Simulation summary

diamond (C), V_C-N_C, most favourable atomic arrangement for each defect charge by DFT-HSE06 => transition level above the valence band top at a hydrostatic volume change of -1.5% (+1/0) 0.886 eV, transition level above the valence band top at a hydrostatic volume change of +1.5% (+1/0) 0.844 eV, transition level above the valence band top at -2% biaxial strain in the (001) plane in the most favourable orientation (+1/0) 0.711 eV, transition level above the valence band top at +2% biaxial strain in the (001) plane in the most favourable orientation (+1/0) 0.501 eV, transition level above the valence band top at -1% strain under uniaxial stress along [110] in the most favourable orientation (+1/0) 0.826 eV, transition level above the valence band top at +1% strain under uniaxial stress along [110] in the most favourable orientation (+1/0) 0.817 eV
A-type La2O3, vanadium-on-La substitution, most favourable atomic arrangement for each defect charge by DFT-HSE06 (remark: the supercell may bias an open shell's anisotropy; not checked against measurements) => transition level above the valence band top at a hydrostatic volume change of -1.5% (+1/0) 2.989 eV, transition level above the valence band top at a hydrostatic volume change of +1.5% (+1/0) 3.060 eV, transition level above the valence band top at -2% biaxial strain in the (001) plane (+1/0) 3.026 eV, transition level above the valence band top at +2% biaxial strain in the (001) plane (+1/0) 2.952 eV, transition level above the valence band top at -1% strain under uniaxial stress along [100] in the most favourable orientation (+1/0) 2.998 eV, transition level above the valence band top at +1% strain under uniaxial stress along [100] in the most favourable orientation (+1/0) 3.015 eV
monoclinic HfO2 in P21/c, C on O's site next to interstitial Cu, in its lowest form at each charge by DFT-HSE06 (remark: the supercell may bias an open shell's anisotropy; not checked against measurements) => transition level above the valence band top at a hydrostatic volume change of -1.5% (0/-1) 2.921 eV, transition level above the valence band top at a hydrostatic volume change of +1.5% (0/-1) 2.859 eV, transition level above the valence band top at -2% biaxial strain in the (001) plane (0/-1) 3.009 eV, transition level above the valence band top at +2% biaxial strain in the (001) plane (0/-1) 2.835 eV, transition level above the valence band top at -1% strain under uniaxial stress along [100] (0/-1) 2.945 eV, transition level above the valence band top at +1% strain under uniaxial stress along [100] (0/-1) 2.815 eV
AlN, point defect Ag_Al, most favourable atomic arrangement for each defect charge by DFT-HSE06 (remark: not checked against measurements) => transition level above the valence band top at a hydrostatic volume change of -1.5% (0/-1) 1.738 eV, transition level above the valence band top at a hydrostatic volume change of +1.5% (0/-1) 1.703 eV, transition level above the valence band top at +2% biaxial strain in the (001) plane (0/-1) 1.445 eV, transition level above the valence band top at -1% strain under uniaxial stress along [100] in the most favourable orientation (0/-1) 1.809 eV, transition level above the valence band top at +1% strain under uniaxial stress along [100] in the most favourable orientation (0/-1) 1.711 eV
Si, H_i-V_Si, most favourable atomic arrangement for each defect charge by DFT-HSE06 => transition level above the valence band top at a hydrostatic volume change of -1.5% (+1/0) 0.133 eV, transition level above the valence band top at a hydrostatic volume change of +1.5% (+1/0) 0.245 eV, transition level above the valence band top at +2% biaxial strain in the (001) plane in the most favourable orientation (+1/0) 0.045 eV, transition level above the valence band top at +1% strain under uniaxial stress along [110] in the most favourable orientation (+1/0) 0.178 eV
GaN, point defect Ni_i, most favourable atomic arrangement for each defect charge by DFT-HSE06 (remark: not checked against measurements) => transition level above the valence band top at a hydrostatic volume change of -1.5% (+1/0) 2.415 eV, transition level above the valence band top at a hydrostatic volume change of +1.5% (+1/0) 2.347 eV, transition level above the valence band top at -2% biaxial strain in the (001) plane (+1/0) 2.397 eV, transition level above the valence band top at +2% biaxial strain in the (001) plane (+1/0) 2.201 eV, transition level above the valence band top at -1% strain under uniaxial stress along [100] in the most favourable orientation (+1/0) 2.346 eV, transition level above the valence band top at +1% strain under uniaxial stress along [100] in the most favourable orientation (+1/0) 2.338 eV
corundum (Al2O3), point defect V_O, most favourable atomic arrangement for each defect charge by DFT-HSE06 (remark: the supercell may bias an open shell's anisotropy; not checked against measurements) => transition level above the valence band top at a hydrostatic volume change of -1.5% (+2/+1) 3.387 eV, transition level above the valence band top at a hydrostatic volume change of +1.5% (+2/+1) 3.538 eV, transition level above the valence band top at -2% biaxial strain in the (001) plane (+2/+1) 3.250 eV, transition level above the valence band top at +2% biaxial strain in the (001) plane (+2/+1) 3.477 eV, transition level above the valence band top at -1% strain under uniaxial stress along [100] in the most favourable orientation (+2/+1) 3.423 eV, transition level above the valence band top at +1% strain under uniaxial stress along [100] in the most favourable orientation (+2/+1) 3.464 eV
beta-Ga2O3, point defect C_O, most favourable atomic arrangement for each defect charge by DFT-HSE06 (remark: the supercell may bias an open shell's anisotropy; not checked against measurements) => transition level above the valence band top at a hydrostatic volume change of -1.5% (0/-1) 3.703 eV, transition level above the valence band top at a hydrostatic volume change of +1.5% (0/-1) 3.691 eV, transition level above the valence band top at -2% biaxial strain in the (001) plane (0/-1) 3.483 eV, transition level above the valence band top at +2% biaxial strain in the (001) plane (0/-1) 3.769 eV, transition level above the valence band top at -1% strain under uniaxial stress along [100] (0/-1) 3.622 eV, transition level above the valence band top at +1% strain under uniaxial stress along [100] (0/-1) 3.767 eV
HfZrO4 in Pc, interstitial N, an ordered alloy, in its lowest form at each charge by DFT-HSE06 (remark: the supercell may bias an open shell's anisotropy; not checked against measurements) => transition level above the valence band top at a hydrostatic volume change of -1.5% (0/-1) 2.610 eV, transition level above the valence band top at a hydrostatic volume change of +1.5% (0/-1) 2.711 eV, transition level above the valence band top at -2% biaxial strain in the (001) plane (0/-1) 2.601 eV, transition level above the valence band top at +2% biaxial strain in the (001) plane (0/-1) 2.701 eV, transition level above the valence band top at -1% strain under uniaxial stress along [100] (0/-1) 2.623 eV, transition level above the valence band top at +1% strain under uniaxial stress along [100] (0/-1) 2.685 eV
diamond-cubic Ge in Fd-3m, interstitial Ti, in its lowest form at each charge by DFT-HSE06 => transition level above the valence band top at a hydrostatic volume change of -1.5% (+2/+1) 0.144 eV, transition level above the valence band top at a hydrostatic volume change of +1.5% (+2/+1) 0.188 eV, transition level above the valence band top at -2% biaxial strain in the (001) plane in the most favourable orientation (+2/+1) 0.030 eV, transition level above the valence band top at +2% biaxial strain in the (001) plane in the most favourable orientation (+2/+1) 0.028 eV, transition level above the valence band top at -1% strain under uniaxial stress along [110] in the most favourable orientation (+2/+1) 0.091 eV, transition level above the valence band top at +1% strain under uniaxial stress along [110] in the most favourable orientation (+2/+1) 0.134 eV
sinoite (Si2N2O), point defect H_i, most favourable atomic arrangement for each defect charge by DFT-HSE06 (remark: not checked against measurements) => transition level above the valence band top at a hydrostatic volume change of -1.5% (+1/-1) 3.859 eV, transition level above the valence band top at a hydrostatic volume change of +1.5% (+1/-1) 3.750 eV, transition level above the valence band top at -2% biaxial strain in the (001) plane (+1/-1) 4.004 eV, transition level above the valence band top at +2% biaxial strain in the (001) plane (+1/-1) 3.683 eV, transition level above the valence band top at -1% strain under uniaxial stress along [100] (+1/-1) 3.853 eV, transition level above the valence band top at +1% strain under uniaxial stress along [100] (+1/-1) 3.743 eV
AlAs, H_i-C_As, most favourable atomic arrangement for each defect charge by DFT-HSE06 (remark: not checked against measurements) => transition level above the valence band top at a hydrostatic volume change of -1.5% (0/-2) 1.606 eV, transition level above the valence band top at a hydrostatic volume change of +1.5% (0/-2) 1.690 eV, transition level above the valence band top at -2% biaxial strain in the (001) plane in the most favourable orientation (0/-2) 1.514 eV, transition level above the valence band top at +2% biaxial strain in the (001) plane in the most favourable orientation (0/-2) 1.571 eV, transition level above the valence band top at -1% strain under uniaxial stress along [110] in the most favourable orientation (0/-2) 1.583 eV, transition level above the valence band top at +1% strain under uniaxial stress along [110] in the most favourable orientation (0/-2) 1.641 eV
cubic Y2O3 in Ia-3, No. 206, V_Y-N_O, most favourable atomic arrangement for each defect charge by DFT-HSE06 (remark: the supercell may bias an open shell's anisotropy; its two charges lie on unlike sites or axes; not checked against measurements) => transition level above the valence band top at a hydrostatic volume change of -1.5% (+1/0) 2.526 eV, transition level above the valence band top at a hydrostatic volume change of +1.5% (+1/0) 2.402 eV, transition level above the valence band top at -2% biaxial strain in the (001) plane in the most favourable orientation (+1/0) 2.526 eV, transition level above the valence band top at +2% biaxial strain in the (001) plane in the most favourable orientation (+1/0) 2.285 eV, transition level above the valence band top at -1% strain under uniaxial stress along [110] in the most favourable orientation (+1/0) 2.448 eV, transition level above the valence band top at +1% strain under uniaxial stress along [110] in the most favourable orientation (+1/0) 2.414 eV
CuAu-I ordered In0.5Ga0.5As, V_Ga-V_As, atomically ordered alloy, global-minimum geometry for each charge state q by DFT-HSE06 (remark: not checked against measurements) => transition level above the valence band top at a hydrostatic volume change of -1.5% (0/-2) 0.355 eV, transition level above the valence band top at -2% biaxial strain in the (001) plane (0/-2) 0.200 eV, transition level above the valence band top at -1% strain under uniaxial stress along [100] of the tetragonal cell in the most favourable orientation (0/-2) 0.327 eV, transition level above the valence band top at +1% strain under uniaxial stress along [100] of the tetragonal cell in the most favourable orientation (0/-2) 0.447 eV
bixbyite In2O3, point defect Bi_In, most favourable atomic arrangement for each defect charge by DFT-HSE06 (remark: the supercell may bias an open shell's anisotropy; its two charges lie on unlike sites or axes; not checked against measurements) => transition level above the valence band top at a hydrostatic volume change of -1.5% (+2/+1) 1.754 eV, transition level above the valence band top at a hydrostatic volume change of +1.5% (+2/+1) 1.691 eV, transition level above the valence band top at -2% biaxial strain in the (001) plane in the most favourable orientation (+2/+1) 1.724 eV, transition level above the valence band top at +2% biaxial strain in the (001) plane in the most favourable orientation (+2/+1) 1.642 eV, transition level above the valence band top at -1% strain under uniaxial stress along [110] in the most favourable orientation (+2/+1) 1.734 eV, transition level above the valence band top at +1% strain under uniaxial stress along [110] in the most favourable orientation (+2/+1) 1.724 eV
m-ZrO2, point defect Ta_Zr, most favourable atomic arrangement for each defect charge by DFT-HSE06 (remark: the supercell may bias an open shell's anisotropy; not checked against measurements) => transition level above the valence band top at a hydrostatic volume change of -1.5% (+1/0) 4.659 eV, transition level above the valence band top at a hydrostatic volume change of +1.5% (+1/0) 4.597 eV, transition level above the valence band top at -2% biaxial strain in the (001) plane (+1/0) 4.767 eV, transition level above the valence band top at +2% biaxial strain in the (001) plane (+1/0) 4.524 eV, transition level above the valence band top at -1% strain under uniaxial stress along [100] (+1/0) 4.662 eV, transition level above the valence band top at +1% strain under uniaxial stress along [100] (+1/0) 4.571 eV
cubic BN in F-43m, No. 216, point defect C_N, most favourable atomic arrangement for each defect charge by DFT-HSE06 (remark: not checked against measurements) => transition level above the valence band top at a hydrostatic volume change of -1.5% (+1/0) 0.224 eV, transition level above the valence band top at a hydrostatic volume change of +1.5% (+1/0) 0.309 eV, transition level above the valence band top at -2% biaxial strain in the (001) plane in the most favourable orientation (+1/0) 0.065 eV, transition level above the valence band top at +2% biaxial strain in the (001) plane in the most favourable orientation (+1/0) 0.173 eV, transition level above the valence band top at -1% strain under uniaxial stress along [110] in the most favourable orientation (+1/0) 0.163 eV, transition level above the valence band top at +1% strain under uniaxial stress along [110] in the most favourable orientation (+1/0) 0.228 eV
anatase (TiO2), point defect Cr_Ti, most favourable atomic arrangement for each defect charge by DFT-HSE06 (remark: the supercell may bias an open shell's anisotropy; not checked against measurements) => transition level above the valence band top at a hydrostatic volume change of -1.5% (0/-1) 1.882 eV, transition level above the valence band top at -2% biaxial strain in the (001) plane (0/-1) 2.040 eV, transition level above the valence band top at -1% strain under uniaxial stress along [100] in the most favourable orientation (0/-1) 1.922 eV
rutile SnO2, point defect Zn_Sn, most favourable atomic arrangement for each defect charge by DFT-HSE06 (remark: the supercell may bias an open shell's anisotropy; not checked against measurements) => transition level above the valence band top at a hydrostatic volume change of -1.5% (-1/-2) 1.229 eV, transition level above the valence band top at a hydrostatic volume change of +1.5% (-1/-2) 1.232 eV, transition level above the valence band top at -2% biaxial strain in the (001) plane (-1/-2) 1.223 eV, transition level above the valence band top at +2% biaxial strain in the (001) plane (-1/-2) 1.244 eV, transition level above the valence band top at -1% strain under uniaxial stress along [100] (-1/-2) 1.231 eV, transition level above the valence band top at +1% strain under uniaxial stress along [100] (-1/-2) 1.236 eV
zincblende Si0.5Ge0.5, point defect Pd_Si, atomically ordered alloy, global-minimum geometry for each charge state q by DFT-HSE06 (remark: the same atoms are lower as another defect; the spin is unsure; not checked against measurements) => transition level above the valence band top at a hydrostatic volume change of -1.5% (+1/0) 0.235 eV, transition level above the valence band top at a hydrostatic volume change of +1.5% (+1/0) 0.252 eV, transition level above the valence band top at +2% biaxial strain in the (001) plane in the most favourable orientation (+1/0) 0.019 eV, transition level above the valence band top at -1% strain under uniaxial stress along [110] in the most favourable orientation (+1/0) 0.121 eV, transition level above the valence band top at +1% strain under uniaxial stress along [110] in the most favourable orientation (+1/0) 0.199 eV
cubic BAs, point defect V_As, most favourable atomic arrangement for each defect charge by DFT-HSE06 (remark: the same atoms are lower as another defect; the spin is unsure; not checked against measurements) => transition level above the valence band top at a hydrostatic volume change of -1.5% (0/-1) 1.106 eV, transition level above the valence band top at a hydrostatic volume change of +1.5% (0/-1) 1.110 eV, transition level above the valence band top at -2% biaxial strain in the (001) plane in the most favourable orientation (0/-1) 0.972 eV, transition level above the valence band top at +2% biaxial strain in the (001) plane in the most favourable orientation (0/-1) 0.882 eV, transition level above the valence band top at -1% strain under uniaxial stress along [110] in the most favourable orientation (0/-1) 1.047 eV, transition level above the valence band top at +1% strain under uniaxial stress along [110] in the most favourable orientation (0/-1) 1.084 eV
4H-SiC in P63mc, interstitial Si, in its lowest form at each charge by DFT-HSE06 (remark: a charge isn't stable at this strain; not checked against measurements) => transition level above the valence band top at a hydrostatic volume change of -1.5% (0/-2) 3.223 eV, transition level above the valence band top at -2% biaxial strain in the (001) plane (0/-2) 3.411 eV, transition level above the valence band top at -1% strain under uniaxial stress along [100] in the most favourable orientation (0/-2) 3.122 eV
α-quartz SiO2, point defect Pb_Si, most favourable atomic arrangement for each defect charge by DFT-HSE06 (remark: a doubtful state; the supercell may bias an open shell's anisotropy; not checked against measurements) => transition level above the valence band top at a hydrostatic volume change of -1.5% (-1/-2) 4.947 eV, transition level above the valence band top at a hydrostatic volume change of +1.5% (-1/-2) 4.932 eV, transition level above the valence band top at -1% strain under uniaxial stress along [100] in the most favourable orientation (-1/-2) 4.966 eV, transition level above the valence band top at +1% strain under uniaxial stress along [100] in the most favourable orientation (-1/-2) 4.895 eV
α-quartz GeO2 in P3121, vacancy of Ge, in its lowest form at each charge by DFT-HSE06 (remark: depends on the cell's size; not checked against measurements) => transition level above the valence band top at a hydrostatic volume change of -1.5% (0/-2) 3.616 eV, transition level above the valence band top at a hydrostatic volume change of +1.5% (0/-2) 3.707 eV, transition level above the valence band top at -2% biaxial strain in the (001) plane (0/-2) 3.379 eV, transition level above the valence band top at +2% biaxial strain in the (001) plane (0/-2) 3.919 eV, transition level above the valence band top at -1% strain under uniaxial stress along [100] in the most favourable orientation (0/-2) 3.588 eV, transition level above the valence band top at +1% strain under uniaxial stress along [100] in the most favourable orientation (0/-2) 3.665 eV
beta-Si3N4, vanadium-on-Si substitution, most favourable atomic arrangement for each defect charge by DFT-HSE06 (remark: the supercell may bias an open shell's anisotropy; not checked against measurements) => transition level above the valence band top at a hydrostatic volume change of -1.5% (0/-1) 2.786 eV, transition level above the valence band top at a hydrostatic volume change of +1.5% (0/-1) 2.649 eV, transition level above the valence band top at -2% biaxial strain in the (001) plane (0/-1) 2.826 eV, transition level above the valence band top at +2% biaxial strain in the (001) plane (0/-1) 2.589 eV, transition level above the valence band top at -1% strain under uniaxial stress along [100] in the most favourable orientation (0/-1) 2.715 eV, transition level above the valence band top at +1% strain under uniaxial stress along [100] in the most favourable orientation (0/-1) 2.667 eV
cubic Cu2O in Pn-3m, No. 224, H_i-Cl_O, most favourable atomic arrangement for each defect charge by DFT-HSE06 (remark: the supercell may bias an open shell's anisotropy; not checked against measurements) => transition level above the valence band top at a hydrostatic volume change of -1.5% (0/-1) 1.792 eV, transition level above the valence band top at -2% biaxial strain in the (001) plane in the most favourable orientation (0/-1) 1.780 eV, transition level above the valence band top at -1% strain under uniaxial stress along [110] in the most favourable orientation (0/-1) 1.854 eV, transition level above the valence band top at +1% strain under uniaxial stress along [110] in the most favourable orientation (0/-1) 1.886 eV
monoclinic ZnGaInO4 in P2/m, No. 10, V_O-Si_Ga, ordered cations, ground-state configuration in each charge state by DFT-HSE06 (remark: the pair may not be bound; its two charges lie on unlike sites or axes; not checked against measurements) => transition level above the valence band top at a hydrostatic volume change of -1.5% (+3/+1) 2.159 eV, transition level above the valence band top at a hydrostatic volume change of +1.5% (+3/+1) 2.426 eV, transition level above the valence band top at -2% biaxial strain in the (001) plane (+3/+1) 2.306 eV, transition level above the valence band top at +2% biaxial strain in the (001) plane (+3/+1) 2.320 eV, transition level above the valence band top at -1% strain under uniaxial stress along [100] (+3/+1) 2.268 eV, transition level above the valence band top at +1% strain under uniaxial stress along [100] (+3/+1) 2.317 eV
rhombohedral AlLaO3, point defect N_O, most favourable atomic arrangement for each defect charge by DFT-HSE06 (remark: rough, as the host's stress is far from linear; the supercell may bias an open shell's anisotropy; not checked against measurements) => transition level above the valence band top at a hydrostatic volume change of -1.5% (+3/0) 1.239 eV, transition level above the valence band top at a hydrostatic volume change of +1.5% (+3/0) 1.380 eV, transition level above the valence band top at +2% biaxial strain in the (001) plane (+3/0) 1.403 eV, transition level above the valence band top at -1% strain under uniaxial stress along [100] in the most favourable orientation (+3/0) 1.215 eV, transition level above the valence band top at +1% strain under uniaxial stress along [100] in the most favourable orientation (+3/0) 1.294 eV
zircon-type HfSiO4, point defect Y_Hf, most favourable atomic arrangement for each defect charge by DFT-HSE06 (remark: the supercell may bias an open shell's anisotropy; not checked against measurements) => transition level above the valence band top at a hydrostatic volume change of -1.5% (0/-1) 0.293 eV, transition level above the valence band top at a hydrostatic volume change of +1.5% (0/-1) 0.328 eV, transition level above the valence band top at -2% biaxial strain in the (001) plane (0/-1) 0.350 eV, transition level above the valence band top at +2% biaxial strain in the (001) plane (0/-1) 0.271 eV, transition level above the valence band top at -1% strain under uniaxial stress along [100] in the most favourable orientation (0/-1) 0.323 eV, transition level above the valence band top at +1% strain under uniaxial stress along [100] in the most favourable orientation (0/-1) 0.306 eV